- SrPdAl3 intermetallic [I4mm, tetragonal]: AM05 ΔEf -0.5 eV per atom
- Cd3Pb2Se3TeS [Cm, monoclinic]: PET-OMat-S (machine-learned potential) ΔEf -0.5 eV per atom
- Zn2MnPN4 [Amm2, orthorhombic]: WC (remark: doubtful: it includes the strain energy of another functional's geometry) ΔEf -0.6 eV per atom
- yttrium manganese tin silicide (YMn2SnSi) [I4mm, tetragonal]: rMS-RPBEl (remark: not the ground state; doubtful: it includes the strain energy of another functional's geometry) ΔEf -0.4 eV per atom
- ZrNb4 intermetallic [C2/m, monoclinic]: PET-OMAD-S (machine-learned potential) ΔEf 0.1 eV per atom
- TiPt2Se5Te [Cm, monoclinic]: DFT-HSE06 (remark: doubtful: it includes the strain energy of another functional's geometry) ΔEf -0.7 eV per atom
- Ir5Ni2Si2Ge2 [P3m1]: DFT-r2SCAN ΔEf -0.2 eV per atom
- SnCd5SeTe5 [Cm]: PET-OMAD-S (machine-learned potential) ΔEf -0.3 eV per atom